Formula; Symmetry; Case; Functional; Result
Zn2SeTe; R3m; -1% uniaxial strain along [0001]; Stillinger-Weber (force field); "strain energy per atom 0.748 meV/atom; uniaxial stress σ (positive in tension) -0.946 GPa"
MnCo4Ni3; P-4m2; -2% uniaxial strain along [001]; MACE-MPA-0 (machine-learned potential); "strain energy per atom 2.310 meV/atom; uniaxial stress σ (positive in tension) -3.181 GPa"
SnGe9; Imm2; -3% biaxial strain in the (100) plane, other dimensions held; MACE-MPA-0 (machine-learned potential); "strain energy per atom 24.89 meV/atom; mean biaxial stress (tension positive) -5.869 GPa"
GaGeSiO6; P2; -0.75% biaxial strain in the (010) plane; MACE-MPA-0 (machine-learned potential); "strain energy per atom 0.319 meV/atom; mean biaxial stress (tension positive) -0.418 GPa"